DFT results

H-terminated Si(001)-(2×1) apart from the reaction site, with one C atom in the nearest equivalent top-layer site not bonded to the reaction site, reaction SiH2Cl2(g) → SiH2Cl* + Cl* (dissociative adsorption) at the two atoms of one dimer (bare Si and bare Si), 2.36 nm² slab cell by transition-state theory on HSE06-D3(BJ)//r2SCAN+rVV10 with a CCSD(T) cluster correction (remark: r2SCAN+rVV10 missed its lab check on barriers) => common logarithm of the rate constant in s⁻¹ for the adsorbed reactant to cross the barrier at 800 °C 10.4, common logarithm of the rate constant in s⁻¹ for the adsorbed reactant to cross the barrier at 1000 °C 10.6
displacement of 2 H2O from [ScCl(H2O)7]²⁺ by Cl⁻ to yield [ScCl2(H2O)5]⁺ in water by ωB97M-V/SMD//B3LYP-D4 with no outer waters (remark: this method missed its lab check; the method's mean absolute error on like measurements is 8.1 log units) => log K for binding at 25 °C 8.4, standard reaction Gibbs energy at 25 °C -48.1 kJ/mol
Os2Al3 (I4/mmm), jump of one host Al atom into a neighboring Al vacancy, 2.78 Å jump with fractional vector 0, 0, 0.2, from the 2a Al site to the 4e Al site by RPBE (remark: not checked against measurements) => forward hop barrier 1.92 eV, energy barrier for the reverse jump 0.64 eV
Al at the Σ3 (112)[1-10] symmetric tilt grain boundary (coherent twin) in bcc Mo, 1.37 solute atoms/nm² by r2SCAN (remark: this method missed its lab check; the solute's site lies off the boundary plane) => most negative segregation energy among the sites, from the most stable site in bulk Mo (negative = attractive) -0.03 eV